First-principles data

crystal & symmetry & system & functional & remark & result \\
\hline
orthorhombic Cu₂SnS₂Se & Cmc2₁ & - & WC & - & calculated energy gap 0.00 eV \\
Li2S & Pnma & -1% biaxial strain in the (100) plane & HSE06+BSE & - & refractive index at λ = 589 nm from the Bethe–Salpeter equation 2.390 \\
rhombohedral MgZn₄SSe₄ & R3m & - & DD-PBE0 & - & calculated min. direct gap 2.680 eV \\
tetragonal zirconium niobium arsenide ZrNbAs & P4/nmm & - & PET-OMAD-S (machine-learned potential) & - & ΔEf -0.87 eV per atom \\
tetragonal intermetallic RhCu₂In & I-4m2 & in the RhZn₂In lattice & PBEsol & - & density of states within about 0.2 eV of the Fermi energy 0.503 states/eV per atom; average band velocity magnitude at EF 5.593 10⁵ m/s; unscreened plasma energy averaged over polarisation directions 5.497 eV; Drude ħω_p (ab-plane component) 4.864 eV; c-axis unscreened plasma energy 6.581 eV; bulk resistivity × MFP, directional mean 10.01 10⁻¹⁶ Ω m² \\
CaPdP2O6 & R3 & - & MACE-MPA-0 (machine-learned potential) & without LO-TO splitting & top zone-centre optical mode 1157 1/cm \\
orthorhombic intermetallic YLaCu & Cmcm & - & r2SCAN & - & mean atomic volume 27.8 A^3/atom \\
monoclinic Pb₂Zn₂S₃Te & Pm & in the Pb₂Cd₂S₃Te lattice & PBEsol & - & minimum optical phonon frequency ω_min at the Γ point (imaginary modes negative) 31.55 1/cm \\